Calculated properties

According to r2SCAN+U, Sr$_3$Mn$_2$FeO$_9$ [#164] (at a temperature of 600 K) has a frequency below which heat is carried in 100 nm grains (50%) of 100 cm-1 and a frequency below which heat is carried in 100 nm grains (90%) of 347 cm-1.
According to r2SCAN, monoclinic YAM (at a temperature of 300 K) has a frequency below which heat is carried in 100 nm grains (50%) of 64 cm-1 and a frequency below which heat is carried in 100 nm grains (90%) of 203 cm-1.
According to r2SCAN+U, CoMnWO6 [P-31c] (at 600 K) has a frequency below which heat is carried in 100 nm grains (50%) of 72 cm-1 and a frequency below which heat is carried in 100 nm grains (90%) of 310 cm-1.
At the r2SCAN level, CaZr(BO3)2 [R-3] (at 300 K) shows a frequency below which heat is carried in 100 nm grains (50%) of 101 cm-1 and a frequency below which heat is carried in 100 nm grains (90%) of 224 cm-1.
According to r2SCAN, CaIn$_2$P$_2$ [#194] (at a temperature of 300 K) has a frequency below which heat is carried in 100 nm grains (50%) of 67 cm-1 and a frequency below which heat is carried in 100 nm grains (90%) of 178 cm-1.
At the r2SCAN level, beryllium sulfate (BeSO$_4$) [#82] (at a temperature of 600 K) shows a frequency below which heat is carried in 100 nm grains (50%) of 127 cm-1 and a frequency below which heat is carried in 100 nm grains (90%) of 309 cm-1.
At the r2SCAN level, Na$_4$ScSbO$_6$ [#5] (at a temperature of 300 K) shows a frequency below which heat is carried in 100 nm grains (50%) of 92 cm-1 and a frequency below which heat is carried in 100 nm grains (90%) of 258 cm-1.
According to r2SCAN, La3YV4O16 [C222] (at 600 K) has a frequency below which heat is carried in 100 nm grains (50%) of 65 cm-1 and a frequency below which heat is carried in 100 nm grains (90%) of 268 cm-1.
At the r2SCAN level, α-bismuth arsenate (at a temperature of 300 K) shows a frequency below which heat is carried in 100 nm grains (50%) of 56 cm-1 and a frequency below which heat is carried in 100 nm grains (90%) of 363 cm-1.
According to r2SCAN+rVV10, sanguite (potassium copper trichloride) (at a temperature of 300 K) has a frequency below which heat is carried in 100 nm grains (50%) of 34 cm-1 and a frequency below which heat is carried in 100 nm grains (90%) of 133 cm-1.
According to r2SCAN+rVV10, ordered Sn$_2$Se$_{0.5}$S$_{2.5}$ [#12] (at a temperature of 300 K) has a frequency below which heat is carried in 100 nm grains (50%) of 45 cm-1 and a frequency below which heat is carried in 100 nm grains (90%) of 118 cm-1.
According to r2SCAN, CaTa2O3(PO4)2 [C2/c] (at 600 K) has a frequency below which heat is carried in 100 nm grains (50%) of 70 cm-1 and a frequency below which heat is carried in 100 nm grains (90%) of 712 cm-1.